Computed values

[PET-OMAD-S (machine-learned potential)] Hf₂Pd₃In (P3̄m1), Mg_In, 1-in-6 replacement: substitutional energy = -0.04 eV
[DFT-r2SCAN] Mg₂YPd (Cmcm), (001) facet, 8.2-Å-thick slab: γ_surf = 1.03 J/m2
[DFT-PBEsol] TiAlCu₃ (R3m): formation energy = -0.15 eV per atom
[DFT-HSE06] lithium hexafluorovanadate(III) (Li₃VF₆) (C2/c), Va_Li× (site 5 of 5), vs. pure elements, 60 atoms/cell (remark: doubtful: it includes the strain energy of another functional's geometry): defect formation enthalpy ΔHf = 4.86 eV
[optPBE-vdW] LiMgRh₂Zn₂ (P1) (remark: doubtful: it includes the strain energy of another functional's geometry): ΔE_mix vs. Amm2 MgRhZn and Amm2 LiRhZn = -0.731 meV atom⁻¹
[DFT-r2SCAN] Ag₅F₃Br₂ (C2/m): cell parameter a = 12.57 angstrom, b-axis length = 4.000 angstrom, c = 8.800 angstrom
[PET-OMat-S (machine-learned potential)] TaMo₁₁Ir₄ (P1), intermediate pair: energy change ΔE on forming the pair from isolated defects = -0.031 eV
[DFT (LDA)] Ga4SeSTe4 (Cm) (remark: doubtful: it includes the strain energy of another functional's geometry): ΔE_mix vs. Imm2 Ga₂SeTe₂ and Imm2 Ga₂STe₂ = 0.608 meV atom⁻¹
[DFT (LDA)] TiNbMnRu (F4̄3m): average DOS within approximately ±0.2 eV of the Fermi level = 0.339 states/eV per atom, Fermi-surface average of vF = 3.901 10⁵ m/s
[DFT-PBEsol] ZrAuIn (P6₃mc), (112̄0) facet, 6.9-Å-thick slab: work function Φ = 4.53 eV
[DFT-PBEsol] Y2NiIn, (110) film, about 7 Å thick (on the ordered crystal's own axes), with Al for the outermost In: average DOS within approximately ±0.2 eV of the Fermi level = 0.801 states/eV per atom
[N12] Ag₆GeSO₈ (I4₁/amd) (remark: doubtful: it includes the strain energy of another functional's geometry): formation energy = -0.75 eV per atom